Relaxed structures from a DFT study of one Sr atom on free-standing monolayer 1H-TaS2 with O in place of one S of the upper face

They can include metastable forms and reference structures, such as a clean host or a free molecule. Learned potentials proposed many of the starting structures, and made any amorphous part.

A slab (OS31SrTa16), relaxed in rev-vdW-DF2:
49
Lattice="13.3021 0 0 -6.6511 11.52 0 0 0 17" pbc="T T F"
S -0.007 0.013 6.103
S 3.354 0.023 6.319
S 9.955 0.015 6.317
S 1.686 2.899 6.348
S 11.618 2.903 6.301
S 0.01 5.772 6.348
S 1.65 8.626 6.325
S 4.976 8.615 6.347
S 8.322 8.603 6.299
S 6.639 0.02 6.372
S 4.996 2.884 6.374
S 8.309 2.899 6.426
S 3.326 5.756 6.363
S 6.667 5.755 6.39
S 9.951 5.758 6.396
S -1.657 8.64 6.377
Ta 6.69 9.672 7.746
Ta 1.602 0.902 7.794
Ta 11.697 0.949 7.752
Ta 8.329 0.933 7.93
Ta 4.98 0.975 7.936
Ta -0.028 3.835 7.887
Ta 3.355 3.85 7.938
Ta -1.65 6.686 7.927
Ta 1.673 6.734 7.919
Ta 4.99 6.686 7.926
Ta -3.37 9.621 7.875
Ta 0.052 9.61 7.917
Ta 3.29 9.613 7.872
Ta 10.037 3.828 7.955
Ta 6.613 3.852 7.974
Ta 8.304 6.754 7.951
O 13.291 0.008 8.848
S 3.243 0.016 9.444
S 1.63 2.803 9.423
S -1.685 8.665 9.444
S 5.031 8.706 9.425
S 6.639 0.006 9.495
S 10.064 0.007 9.46
S -1.595 2.768 9.473
S 4.966 2.865 9.53
S 8.327 2.874 9.492
S 0.017 5.741 9.483
S 3.316 5.767 9.504
S 6.654 5.785 9.521
S 9.965 5.77 9.507
S 1.679 8.644 9.493
S 8.246 8.751 9.467
Sr 5.847 11.008 10.897

A slab (OS31SrTa16), relaxed in rev-vdW-DF2:
49
Lattice="13.3021 0 0 -6.6511 11.52 0 0 0 17" pbc="T T F"
S 0.006 0.002 6.097
S 9.939 0.018 6.35
S 1.693 2.902 6.317
S 11.603 2.915 6.311
S -1.65 8.643 6.342
S 1.636 8.645 6.336
S 4.987 8.617 6.314
S 8.316 8.618 6.321
S 3.346 0.022 6.354
S 6.645 0.011 6.35
S 4.986 2.896 6.39
S 8.315 2.903 6.383
S -0.005 5.778 6.372
S 3.335 5.752 6.354
S 6.657 5.759 6.424
S 9.96 5.75 6.375
Ta 11.726 0.948 7.749
Ta 6.655 9.676 7.75
Ta 1.574 0.943 7.795
Ta 5.029 0.97 7.939
Ta 8.269 0.986 7.926
Ta 0.002 3.804 7.873
Ta 9.982 3.839 7.949
Ta 3.316 3.85 7.934
Ta -1.697 6.74 7.924
Ta 1.703 6.74 7.913
Ta 4.96 6.737 7.927
Ta -3.32 9.582 7.889
Ta -0.002 9.619 7.916
Ta 3.326 9.572 7.866
Ta 6.662 3.804 7.975
Ta 8.351 6.744 7.954
O 0.001 0 8.859
S 3.235 0.021 9.42
S 10.049 0.013 9.423
S 1.632 2.811 9.446
S 0.004 5.742 9.444
S 11.692 2.776 9.455
S 4.956 2.882 9.515
S 8.336 2.875 9.526
S -3.321 5.757 9.523
S 3.319 5.761 9.507
S 6.643 5.787 9.491
S -1.67 8.663 9.486
S 1.668 8.66 9.474
S 5.035 8.712 9.456
S 8.241 8.76 9.453
S 0 11.514 9.516
Sr 5.794 11.068 10.902

A slab (OS31SrTa16), relaxed in rev-vdW-DF2:
49
Lattice="13.3021 0 0 -6.6511 11.52 0 0 0 17" pbc="T T F"
S -6.641 11.511 6.096
S 3.367 0.007 6.335
S 9.961 0.01 6.342
S 1.708 2.895 6.302
S 11.62 2.888 6.335
S -1.632 8.624 6.327
S 4.998 8.595 6.303
S 8.325 8.601 6.329
S 6.667 0.002 6.352
S 5 2.891 6.398
S 8.32 2.878 6.379
S 3.361 5.737 6.373
S 6.65 5.744 6.408
S 9.979 5.742 6.355
S 0.012 5.763 6.363
S 1.664 8.628 6.356
Ta 1.598 0.937 7.749
Ta 11.743 0.906 7.796
Ta 6.643 9.664 7.75
Ta 5.034 0.956 7.923
Ta 8.307 0.962 7.935
Ta 0.036 3.795 7.875
Ta 3.313 3.828 7.948
Ta 9.977 3.839 7.936
Ta -1.674 6.722 7.91
Ta 1.712 6.7 7.92
Ta 4.984 6.74 7.949
Ta 8.346 6.696 7.926
Ta -3.296 9.574 7.863
Ta 0 9.604 7.91
Ta 3.374 9.579 7.878
Ta 6.681 3.813 7.974
O -6.634 11.508 8.862
S 10.072 0.006 9.424
S 11.681 2.794 9.43
S -5.021 8.7 9.439
S -3.389 11.518 9.429
S 1.621 2.758 9.464
S 4.98 2.864 9.509
S 8.35 2.86 9.523
S 0.004 5.73 9.45
S 3.34 5.747 9.519
S -3.307 5.753 9.506
S 6.662 5.774 9.502
S -1.662 8.641 9.473
S 1.687 8.651 9.459
S 5.071 8.738 9.463
S 0.012 11.504 9.506
Sr -5.787 11.039 10.904

A slab (OS31SrTa16), relaxed in rev-vdW-DF2:
49
Lattice="13.3021 0 0 -6.6511 11.52 0 0 0 17" pbc="T T F"
Sr -0.026 2.132 5.952
S 6.651 11.455 7.602
S 3.335 0.024 7.839
S 9.962 0.03 7.841
S -0.007 5.767 7.836
S -1.662 8.627 7.846
S 5.005 8.608 7.845
S 6.657 0.023 7.856
S 1.748 2.906 7.864
S 5.001 2.895 7.938
S 8.304 2.892 7.912
S 11.554 2.909 7.899
S 3.353 5.764 7.858
S 6.645 5.765 7.896
S 9.956 5.766 7.861
S 1.66 8.637 7.868
S 8.298 8.612 7.871
Ta 1.589 0.894 9.36
Ta 11.724 0.872 9.375
Ta 0.023 3.859 9.419
Ta -1.681 6.704 9.422
Ta 1.686 6.68 9.418
Ta -3.32 9.611 9.399
Ta -0.02 9.627 9.415
Ta 3.368 9.616 9.391
Ta 6.634 9.674 9.375
Ta 5.002 0.928 9.452
Ta 8.307 0.956 9.452
Ta 3.332 3.902 9.484
Ta 6.682 3.877 9.495
Ta 9.925 3.911 9.492
Ta 4.98 6.717 9.453
Ta 8.322 6.689 9.459
O 0.013 0.005 10.341
S 1.642 2.805 10.939
S 11.656 2.816 10.922
S 1.673 8.651 10.942
S 3.247 0.015 10.957
S 10.039 0.016 10.96
S 4.979 2.866 11.012
S 8.321 2.859 11.041
S -3.314 5.799 11.048
S -0.006 5.762 10.974
S 3.32 5.795 11.039
S 6.64 5.8 11.04
S -1.671 8.643 10.972
S 5.026 8.692 10.97
S 8.275 8.7 10.951
S 0.006 11.51 11.019

A slab (OS31SrTa16), relaxed in rev-vdW-DF2:
49
Lattice="13.3021 0 0 -6.6511 11.52 0 0 0 17" pbc="T T F"
Sr 6.621 9.397 5.906
S -0.003 0.024 7.678
S 3.331 0.019 7.88
S 6.636 0.012 7.922
S 9.966 0.012 7.871
S 1.67 2.87 7.932
S 4.985 2.872 7.936
S 11.627 2.865 7.9
S 0.006 5.766 7.896
S 3.32 5.757 7.929
S 6.648 5.768 7.93
S 9.96 5.761 7.938
S -1.666 8.637 7.95
S 1.659 8.625 7.917
S 8.326 8.61 7.936
S 8.304 2.876 7.966
S 4.963 8.61 7.961
Ta 1.621 0.892 9.434
Ta 11.667 0.912 9.418
Ta 4.97 0.943 9.489
Ta 8.335 0.9 9.492
Ta 10.018 3.841 9.502
Ta -0.024 3.858 9.471
Ta 3.337 3.854 9.505
Ta 6.626 3.858 9.509
Ta 4.977 6.649 9.532
Ta -1.636 6.672 9.495
Ta 1.649 6.706 9.496
Ta 8.307 6.676 9.529
Ta 0.039 9.617 9.491
Ta -3.333 9.653 9.48
Ta 3.279 9.652 9.483
Ta 6.662 9.724 9.467
O -0.018 0.039 10.391
S 3.265 0.023 11.045
S 10.043 0.02 11.044
S 1.627 2.816 11.007
S 11.673 2.801 11.024
S 8.317 2.864 11.03
S -1.68 8.643 11.021
S 5.012 8.68 10.987
S 8.274 8.677 11.007
S 6.634 0.009 11.055
S 4.974 2.858 11.061
S 0.005 5.744 11.073
S -3.323 5.757 11.072
S 3.297 5.755 11.085
S 6.65 5.763 11.094
S 1.669 8.631 11.057

A slab (OS31SrTa16), relaxed in rev-vdW-DF2:
49
Lattice="13.3021 0 0 -6.6511 11.52 0 0 0 17" pbc="T T F"
S 6.529 7.842 4.917
Ta 6.631 7.834 7.085
S -4.709 8.704 7.909
S -1.657 3.012 8.094
S 1.676 3.028 8.095
S -3.301 5.812 8.127
S 3.312 0.124 8.197
S 6.662 0.138 8.221
S 9.982 0.101 8.246
S 4.982 2.978 8.195
S 8.319 2.966 8.211
S 6.641 5.798 8.228
S 0.014 5.92 8.164
S 3.33 5.869 8.155
S -1.581 8.773 8.175
S 1.649 8.778 8.213
S 4.88 8.821 8.181
Ta 1.708 1.217 9.65
Ta 11.572 1.22 9.665
Ta 9.987 3.942 9.736
Ta 0.007 3.969 9.69
Ta 3.322 3.974 9.734
Ta -1.695 6.816 9.704
Ta 1.69 6.806 9.739
Ta 8.438 6.843 9.706
Ta -3.292 9.648 9.717
Ta 5.039 1.119 9.788
Ta 8.274 1.116 9.815
Ta 6.637 3.862 9.792
Ta 4.896 6.844 9.777
Ta 3.265 9.664 9.838
Ta 0.009 9.763 9.776
O -0.008 0.291 9.861
S 6.676 5.93 11.246
S -4.975 8.743 11.205
S 3.181 0.092 11.282
S -1.615 2.983 11.304
S 1.633 2.973 11.291
S 3.314 5.841 11.336
S -3.319 5.853 11.298
S -0.012 5.886 11.265
S -1.665 8.744 11.296
S 6.639 0.115 11.379
S 10.131 0.12 11.354
S 4.949 3.013 11.353
S 8.348 3.023 11.356
S 1.611 8.727 11.354
S 4.861 8.689 11.406
Sr 6.588 10.76 12.083

A slab (OS31SrTa16), relaxed in rev-vdW-DF2:
49
Lattice="13.3021 0 0 -6.6511 11.52 0 0 0 17" pbc="T T F"
S 7.301 7.018 4.853
Ta 7.026 7.328 6.983
S 4.978 8.248 7.507
S -4.616 8.607 8.028
S 6.752 5.54 8.428
S 3.139 5.805 8.512
S 4.89 2.932 8.65
S -3.195 5.751 8.551
S -1.545 8.799 8.618
S 6.66 0.139 8.743
S 8.365 2.906 8.709
S -0.006 5.873 8.687
S 3.061 0.184 8.755
S 1.561 2.959 8.817
S 1.758 8.852 8.819
Sr 6.471 10.334 8.805
S -1.619 2.921 8.87
S 10.157 0.112 8.969
Ta 4.963 6.718 9.762
Ta 8.413 6.84 9.924
Ta -3.273 9.677 10.113
Ta 6.603 3.877 10.171
Ta 3.32 4.015 10.23
Ta 1.616 6.85 10.247
Ta -1.682 6.875 10.178
Ta 4.995 1.112 10.277
Ta 9.924 3.995 10.285
Ta -0.035 9.782 10.315
Ta 8.235 1.135 10.377
Ta -0.015 4.069 10.377
Ta 1.722 1.274 10.542
O -0.054 0.464 10.589
Ta 3.033 9.875 10.637
Ta 11.498 1.334 10.661
S 5.071 8.855 10.928
S 8.089 8.923 11.21
S 6.619 6.031 11.442
S 3.446 6.041 11.637
S -3.445 6.022 11.694
S 4.951 3.066 11.806
S -1.769 8.794 11.781
S 3.307 0.069 11.853
S 6.56 0.168 11.898
S 8.23 3.114 11.852
S -0.046 6.012 11.851
S 1.698 3.172 11.979
S 1.508 8.735 12.015
S 9.877 0.26 12.147
S -1.721 3.235 12.052

A slab (OS31SrTa16), relaxed in rev-vdW-DF2:
49
Lattice="13.3021 0 0 -6.6511 11.52 0 0 0 17" pbc="T T F"
Sr -4.806 10.466 5.953
S 13.243 0.036 7.604
S 1.69 2.88 7.837
S -1.658 8.642 7.836
S 5.003 8.623 7.838
S 6.663 0.021 7.862
S 9.958 0.034 7.869
S 3.391 0.062 7.886
S 5.003 2.888 7.92
S 8.317 2.881 7.895
S 11.599 2.884 7.859
S 3.343 5.75 7.858
S 6.653 5.745 7.93
S 9.964 5.739 7.861
S -0.008 5.768 7.864
S 1.652 8.648 7.857
S 8.294 8.555 7.875
Ta 1.556 0.936 9.368
Ta 11.714 0.929 9.382
Ta 0.003 3.809 9.394
Ta -1.7 6.72 9.42
Ta 1.694 6.715 9.416
Ta -3.31 9.584 9.419
Ta -0.009 9.63 9.422
Ta 3.347 9.604 9.399
Ta 6.628 9.704 9.365
Ta 5.067 0.963 9.488
Ta 8.29 0.966 9.462
Ta 6.687 3.81 9.494
Ta 3.318 3.853 9.451
Ta 9.966 3.854 9.459
Ta 4.967 6.73 9.453
Ta 8.359 6.669 9.486
O 6.65 11.517 10.342
S 3.252 0.021 10.927
S 8.257 8.697 10.934
S 10.041 0.009 10.96
S 1.638 2.817 10.961
S 11.662 2.825 10.966
S 4.964 2.889 11.031
S 8.345 2.867 11.047
S -3.297 5.755 11.044
S -0.002 5.751 10.951
S 3.313 5.765 11.017
S 6.636 5.778 11.021
S -1.667 8.646 10.977
S 1.668 8.649 10.963
S 5.034 8.7 10.962
S 0.018 11.497 11.047

A slab (OS31SrTa16), relaxed in rev-vdW-DF2:
49
Lattice="13.3021 0 0 -6.6511 11.52 0 0 0 17" pbc="T T F"
S 5.885 7.879 5.437
S 9.558 0.355 7.509
Ta 6.221 8.273 7.547
S 5.256 10.467 7.465
S -1.645 3.044 7.614
S 1.613 8.632 7.618
S -4.794 8.615 7.734
S 6.524 0.114 7.847
S 1.727 3.037 7.754
S 0.011 5.877 7.784
S 4.991 2.969 7.937
S 8.208 3.045 7.885
S -3.344 5.811 7.863
S -1.654 8.721 7.852
S -3.345 11.512 7.868
S 3.453 5.917 7.981
S 6.676 5.869 8.08
Ta 11.518 1.033 8.878
Ta 3.204 9.859 8.866
Ta 1.802 1.204 9.277
Ta -0.001 3.953 9.314
Ta 0.038 9.715 9.342
Ta 8.227 1.071 9.377
Ta 9.979 3.848 9.365
Ta -1.655 6.792 9.391
Ta 1.651 6.777 9.376
O 0.08 0.399 9.474
Ta 4.964 1.077 9.476
Ta 3.347 3.918 9.489
Ta -3.306 9.561 9.486
Ta 6.593 3.856 9.574
Ta 8.495 6.764 9.562
Ta 5.009 6.403 9.881
S 5.156 8.731 9.982
S 10.156 0.019 10.653
S -1.572 2.734 10.744
S 1.873 8.792 10.748
S 0.014 5.811 10.932
S 3.144 0.03 11.003
S 6.646 0.015 10.979
S 1.601 2.923 10.959
S 8.394 2.912 11.014
S -3.203 5.707 11.014
S -1.559 8.701 10.966
S 4.947 2.89 11.109
S -4.908 8.662 11.097
S 3.159 5.78 11.186
S 6.811 5.772 11.262
Sr 6.592 10.817 11.563
